Calculated properties

When HBr adsorbed on the bare (110) facet of Mo (coverage 0.89 per nm², intact) is calculated with r²SCAN+rVV10 (remark: at best metastable, as a reacted form is lower in r2SCAN+rVV10), the shortest adsorbate–surface Br–Mo distance is 2.73 Å and the largest Br-H bond length change, adsorbed minus free molecule is 0.062 Å.